{"compound": "clean Si(001)-(2×1) surface, ε_xx = ε_yy = +1.5%", "system": "reaction Ge (second layer) + Si (top layer) → Ge (top layer) + Si (second layer) (direct exchange between the top two layers; the two bonded atoms swap places directly, with no adatom or vacancy to help), in-plane supercell area 2.44 nm²", "method": "transition-state theory on r2SCAN+rVV10", "remark": "not checked against measurements; a bare dimer is flat rather than buckled in some state; a higher saddle may lie on the way; on this stretched face a flat dimer may be lower", "log10 of the rate constant of crossing the barrier in s⁻¹ (400 °C)": 0.1, "log10 of the rate constant of crossing the barrier in s⁻¹ (600 °C)": 3.1, "log10 of the rate constant of crossing the barrier in s⁻¹ (800 °C)": 5.1, "log10 of the rate constant of crossing the barrier in s⁻¹ (1000 °C)": 6.4}
{"compound": "clean Ge(001)-2×1, strained by −1.5% in its plane", "system": "reaction Si2H6(g) → SiH3* + SiH3* (dissociative adsorption; the two halves go to the two atoms of one dimer) at whichever two nearby dimer atoms give the lowest path (bare Ge and bare Ge), 2.48 nm² cell", "method": "HSE06-D3(BJ)//r2SCAN+rVV10", "remark": "not checked against measurements", "adsorption energy before reaction (negative if bound) [eV]": -0.76, "reaction energy (from the separated reactants to the product) [eV]": -2.12}
{"compound": "polar orthorhombic (Pca21) ZrO2 with Gd on 6.25% of the cation sites and F on 3.12% of the anion sites", "system": "stress-free, one quasi-random Zr30Gd2O62F2 cell, single domain, axis 1 the long one and 3 along the polarization as counted from fluorite", "method": "DFT-HSE06", "remark": "not checked against measurements", "piezoelectric constant e33 [C/m²]": -1.32, "piezoelectric constant e31 [C/m²]": -1.93, "piezoelectric constant e32 [C/m²]": -1.65, "piezoelectric constant e15 [C/m²]": -0.31, "piezoelectric constant e24 [C/m²]": 0.67}
{"compound": "amorphous In-Ga-Zn oxide (In:Ga:Zn = 1:1:2)", "system": "Zn atom (bonded to 4 O; 3.38 Å from the defect) at an O vacancy holding two H (charge 0; as two H on metals; the missing O was bonded to 1 In, 1 Ga and 2 Zn; nearest metals In at 1.9 Å, Zn at 2.4 Å, Zn at 2.4 Å, Ga at 2.7 Å and Zn at 3.4 Å)", "method": "HSE06 on r2SCAN geometries", "remark": "such values missed their lab check; a learned potential made the glass; includes a lasting rearrangement of the glass", "quadrupole coupling C_Q of ⁶⁷Zn [MHz]": 33.8}